DFT results

Compound  Space group  Case  Functional  Remark  Isotropic hyperfine coupling to arsenic-75 [MHz]  b(⁷⁵As) (anisotropic hf term, A∥ = a + 2b) [MHz]
zinc-blende GaAs  F-43m  S on As's site next to a vacancy of Ga, charge 0, spin 1, about Cs symmetry, nucleus: As with 4 Ga at 2.45 to 2.48 Å, 4.11 Å from the atom with the most spin, mean of 2 alike  HSE06  the ground state is unsure; the isotropic part lacks core polarization; in a test radical the isotropic part was over 25% off the all-electron value  14.0  8.10